compound; case; functional; shortest adsorbate-surface N(ads)···H(surf) contact (non-bonded) [Å]; largest change in N-N bond length on adsorption [Å]
N2/H:4H-SiC(0001), with each top-layer Si bonded to a single H; molecularly adsorbed at 1.02 per nm²; r2SCAN+rVV10; 3.06; 0.001